RPBE//r²SCAN+rVV10 predicts that the etch step (*Si)3SiF + ClF(g) → (*Si)2SiF2 + *SiCl (ClF breaking the Si-Si back bond) on (111) surface of silicon with one F atop every top-layer Si atom (1.15 nm² supercell) (remark: not checked against measurements) has an adsorption energy before reaction (negative if bound) of 0.22 eV.
HSE06-D3(BJ)//r²SCAN+rVV10 predicts that the reaction OH* + MeSO3H → O3SMe* + H2O (surface group's replacement) on α-cristobalite SiO2(101) with 4.9 Q3 silanols (single Si-OH) per nm² (1.63 nm² supercell) (remark: not checked against measurements) has an adsorption energy before reaction (negative if bound) of -1.10 eV, a reaction energy (from the separated reactants to the separated products) of -0.39 eV, a reaction energy (from the separated reactants to the separated products, at the best site found) of -0.43 eV, a reaction energy (from the separated reactants to the adsorbed products, before desorption) of -0.92 eV and a desorption energy of the gaseous product of 0.53 eV.